Calculated properties

Calculations on a bilayer of GaSe-type In2SSe (S-In-In-Se from the bottom) in AbbA BccB stacking (atomic planes listed from the bottom, A/B/C for anions and a/b/c for cations) with HSE06 on r2SCAN+rVV10 geometries (remark: not checked against measurements) yield a calculated band gap of 2.04 eV. Calculations on a complex of a S-on-C substitution and a vanadium-on-Si substitution in 4H-SiC (4H polytype, charge 0, spin 3/2, on the quasi-cubic site of C and the quasi-cubic site of Si, about Cs symmetry, nucleus: C with 3 Si at 1.81 to 1.83 Å and 1 V at 2.04 Å, 2.04 Å from the atom with the most spin, mean of 2 alike) with r2SCAN on HSE06 geometries (remark: in a test radical the isotropic part was over 25% off the all-electron value) yield an isotropic ¹³C hyperfine coupling constant of -6.56 MHz and a b(¹³C) (where A∥ = a + 2b) of -0.88 MHz. With PBEsol at r2SCAN's lattice, we obtain for the C–H complex (C_As–H_i) in cubic BAs [F-43m] (q = 0, C3v) a d(H–C) at the defect (64-atom host supercell, 1 k-point) of 1.246 Å. Calculations on interstitial O in amorphous In-Ga-Zn oxide (In:Ga:Zn = 5:1:3) (at a site where it rests at charge 0 as a peroxide ion, with O bonded to Zn at 2.03 Å, In at 2.18 Å, In at 2.65 Å, and O bonded to In at 2.10 Å, In at 2.16 Å, Fermi level at the conduction band minimum, against ½O2) with r2SCAN (remark: a learned potential made the glass; not checked against measurements, and a related check on crystals missed; one site in one model) yield a charged-state formation energy (q = -2) of -0.19 eV. With HSE06 ΔSCF on r2SCAN geometries, we obtain for an In atom (with a share of the trapped electrons; neighbours O at 2.11, 2.13, 2.15, 2.56 and 2.64 Å; nearest metal Ga at 2.71 Å; 1.66 Å from the defect) at an O vacancy (charge 0; the missing O was bonded to 1 In and 2 Ga; nearest metals Ga at 1.6 Å, In at 1.7 Å, Ga at 1.9 Å, Ga at 3.0 Å and Ga at 3.4 Å) in a-InGaO (In:Ga = 1:2) (remark: not checked against measurements; a learned potential made the glass) an E_B(In 3d) − ⟨E_B(In 3d, defect-free film)⟩ of -0.06 eV. Calculations on the N–N complex (N_O–N_O) in rutile SnO2 [P4_2/mnm] (charge -1, Cs but nearly C2h symmetry, local vibrational mode: the 2nd highest of 2, mainly a stretch of Sn-N) with r2SCAN (remark: its lab check passed, but had no case like this; may lie within the host's longitudinal optical band) yield a harmonic isotopic shift on replacing a nearby ¹⁶O with ¹⁸O of -5.0 cm-1. Calculations on atomic H on Al-terminated Al3Ti(110) with 17.1 H per nm² preadsorbed (supercell area of 1.4 nm²) with rev-vdW-DF2 (remark: this method missed its lab check on clean surfaces; the search may have missed a lower arrangement of the layer) yield a ΔE_f (vs. H2(g)) of -0.04 eV and an adsorption energy penalty vs. the clean surface (positive = weaker binding) of 0.11 eV. Calculations on Mg on Hf's site next to Y on Hf's site in HfZrO4 [Pc] (polar orthorhombic phase, Hf and Zr in alternate (001) planes, charge 0, spin 1/2, about C1 symmetry, nucleus: Y with 7 O at 2.14 to 3.00 Å, part of the defect, 4.48 Å from the atom with the most spin) with HSE06 (remark: a lower, rearranged state exists; the isotropic part lacks core polarization) yield a ⁸⁹Y principal hyperfine coupling constant (smallest in magnitude) of 0.13 MHz, a ⁸⁹Y HFC principal value (middle in magnitude) of -0.14 MHz and an yttrium-89 principal hyperfine coupling of greatest magnitude of 0.17 MHz. Calculations on the gas-phase abstraction by Cl from Co(acetylacetonate)2, giving Co(CH3C(O)CHC(CH2)O)(acetylacetonate) + HCl (acac: acetylacetonate) with ωB97X-D3(BJ) yield a Hirshfeld charge of Co in the first product of 0.42 e, a r(Cl–H) for the bond formed in the second product of 1.28 Å, a Mayer's bond order for the new chlorine-hydrogen bond in the second-listed product of 0.99 and a Hirshfeld (stockholder) charge on the second product's Cl atom of -0.13 e. With PBEsol, we obtain for the band of the antisymmetric stretch of H bonded to Mo and Si (mixed with the symmetric stretch of H bonded to Mo and Si; 2 modes per cell) at the reacting site after the step SiH3(NiPr2) → SiH3* + NiPr2* on clean Mo(110) surface (1.1 nm² surface cell) (remark: not checked against measurements; the product may have lower forms) an IR intensity per cell with the field normal to the surface of 0.3 km/mol. With transition-state theory with Eckart tunneling on r2SCAN-D4//ωB97X-D3(BJ), we obtain for the gas-phase ligand exchange Rh(C2H4)2(acac) + AlCl3 → Rh(C2H4)2Cl + Al(acac)Cl2 (acac: acetylacetonate) (remark: not checked against measurements; overstated, as the saddle lies below the reactants; another path may be far faster) a base-10 logarithm of the limiting high-pressure rate constant k_∞ in cm³ molecule⁻¹ s⁻¹ at 100 °C of -11.9, a base-10 logarithm of the limiting high-pressure rate constant k_∞ in cm³ molecule⁻¹ s⁻¹ at 200 °C of -12.6, a base-10 logarithm of the limiting high-pressure rate constant k_∞ in cm³ molecule⁻¹ s⁻¹ at 300 °C of -13.1 and a base-10 logarithm of the limiting high-pressure rate constant k_∞ in cm³ molecule⁻¹ s⁻¹ at 400 °C of -13.4. With HSE06 ΔSCF, we obtain for a Ge atom (bonded to 2 Si at 2.33 to 2.35 Å, 1 Ge at 2.42 Å and 1 Sb at 2.60 Å; bonded to the added Sb; 1.9 Å into the Si0.75Ge0.25 from the Si0.75Ge0.25/SiO2 interface at the channel's lower face) at a Si dangling bond (backed by two Ge and one Si) with Sb in place of the Si (charge 0; 0.2 Å into the Si0.75Ge0.25 from the Si0.75Ge0.25/SiO2 interface at the channel's lower face) in a stack of HfO2/SiO2 bilayer on (001)-oriented Si0.75Ge0.25 epitaxially strained to the Si lattice (remark: atoms' shifts narrowly missed their lab check; one small model of the interface; the alloy is an ordered stand-in) a Ge 2p binding energy minus its average over interior sites of the Si0.75Ge0.25 without the defect of -0.10 eV. Calculations on a Ta-on-Zr substitution in cubic ZrC [Fm-3m] (chemical potentials bounded by the elemental phases or spontaneous vacancy formation, competing compounds not considered) with PBEsol on r2SCAN geometries (remark: not checked against measurements) yield a dissolution energy of Ta from bulk Ta (Zr-rich) of -0.76 eV and a dissolution energy of Ta from bulk Ta (C-rich) of -1.73 eV. Calculations on the reaction SiH3Cl* → SiH3* + Cl* on Si-terminated MnP-type RhSi(011) (axes b < a < c) precovered with 4.4 PF3 per nm² (supercell area of 1.58 nm²) with optB88-vdW//rev-vdW-DF2 (remark: the same calculation in rev-vdW-DF2 missed its lab check on clean surfaces' barriers) yield an E_a,rev (from separately adsorbed products) of 1.71 eV and an E_TS relative to the gas-phase reactant of 0.99 eV. With binary-encounter-Bethe (BEB) theory on G0W0 levels//ωB97X-D3(BJ), we obtain for gaseous HfFCl3 (name: trichlorofluorohafnium) (remark: not checked against measurements) a total electron-impact ionization cross section at 15 eV of 1.41 Å², a total electron-impact ionization cross section at 20 eV of 4.99 Å², a total electron-impact ionization cross section at 30 eV of 9.77 Å², a total electron-impact ionization cross section at 50 eV of 13.6 Å², a total electron-impact ionization cross section at 70 eV of 14.5 Å² and a total electron-impact ionization cross section at 100 eV of 14.2 Å². With PBEsol on HSE06 geometries, we obtain for the Nb–F complex (Nb_Zr–F_i) in monoclinic ZrO2 [P2_1/c] (charge -1, spin 1/2, about C1 symmetry, nucleus: Zr with 7 O at 2.04 to 2.30 Å, 3.8 Å from the atom with the most spin) (remark: not checked against measurements) a ⁹¹Zr nuclear quadrupole coupling constant (NQCC) of -27.3 MHz.